- Ga on Hf's site near the interface of amorphous HfO2 on amorphous InGaZn4O7, 6.0 Å into the amorphous HfO2 from interface 2, at a site bonded to 6 O: HSE06 (remark: one site in one model; a metastable level; a charge may be bound only by the small cell; this method missed its lab check; includes rebonding) ε_vert(0→-1) − E_VBM(a-InGaZn4O7) 3.05 eV, energy gained by relaxing the defect in charge state -1 from the geometry of charge state 0 1.74 eV, configuration-coordinate difference ΔQ between the 0 and -1 charge states 7.4 amu^½ Å